Calculated properties

1. Be3ZnO4 in I-42m: r2SCAN+D3(BJ)-ATM theoretical lowest direct bandgap 5.201 eV